DFT results

Zr3TaC in Pm-3m, with the lattice vectors of Ti3TaC; SevenNet-l3i5 (machine-learned potential); lowest optical phonon frequency at Γ (imaginary shown as negative) 135.9 cm-1
Cd4SnTe5 in R3m, with the lattice vectors of Cd4ZnTe5; GGA-PBEsol; lowest optical phonon frequency at Γ (imaginary shown as negative) -27.48 cm-1
Ta2RhNiCu2Al2 in P-4m2; GGA-PBEsol; lowest optical phonon frequency at Γ (imaginary shown as negative) 50.08 cm-1; phonon-limited basal-plane resistivity at 300 K 51.94 μΩ·cm; phonon-limited resistivity along the c axis at 300 K 59.12 μΩ·cm; e-ph coupling constant 0.448; electronic mean free path ℓ at 300 K 4.035 nm
Sn3Ge2C in I-4m2, -1% axial strain in the [001] direction; PET-OMAD-S (machine-learned potential); lowest optical phonon frequency at Γ (imaginary shown as negative) 43.87 cm-1
HfTi2Te6 in P-31m; HSE06+D3(BJ); lowest optical phonon frequency at Γ (imaginary shown as negative) 76.51 cm-1
Nb4N5 in I4/m, +1.5% uniaxial strain along [100]; GGA-PBEsol; lowest optical phonon frequency at Γ (imaginary shown as negative) 128.3 cm-1
YSc3In4 in I4/mmm; r²SCAN; lowest optical phonon frequency at Γ (imaginary shown as negative) 28.44 cm-1
BAl3Sb4 in R3m, pressure: 1.5 GPa; GGA-PBEsol; lowest optical phonon frequency at Γ (imaginary shown as negative) 36.74 cm-1
KTlI2 in R3m, with the lattice vectors of RbTlI2; r²SCAN; lowest optical phonon frequency at Γ (imaginary shown as negative) 33.33 cm-1; average ε_∞ 3.513; long-wavelength refractive index n_∞ averaged over polarisation directions 1.874; optical anisotropy Δn (n_e − n_o) -0.015
WPd3 in P63/mmc; HSEsol; lowest optical phonon frequency at Γ (imaginary shown as negative) 99.56 cm-1
lanthanum oxybromide in P4/nmm, pressure: 0.5 GPa; GGA-PBEsol; lowest optical phonon frequency at Γ (imaginary shown as negative) 94.44 cm-1
CaMgVI6 in P312, biaxial ε_∥ = +1%, (0001) plane; MACE-MPA-0+D3(BJ) (machine-learned potential); lowest optical phonon frequency at Γ (imaginary shown as negative) 44.35 cm-1